At the LDA on r²SCAN+rVV10 geometries level, a freestanding (210) film of orthorhombic TiO2 (brookite, space group Pbca) with a thickness of 6 cation layers (indexed with a = 9.2 Å, b = 5.4 Å, c = 5.1 Å, no adsorbates) (remark: not checked against measurements; these methods wrongly put other TiO2 phases below rutile) shows an energy relative to the bulk rutile (P42/mnm) phase of 155.0 meV per cation and an energy of the crystal that it was cut from relative to the bulk rutile (P42/mnm) phase of -31.7 meV per cation.